Computed values

HSE06 run on monoclinic HfO2, Si_Hf center, net spin 1 μB at charge -1 and 0 μB at charge -2 (remark: such energies were too low in their lab check) finished: vertical photoionisation energy for electron release from charge state -2 = 1.97 eV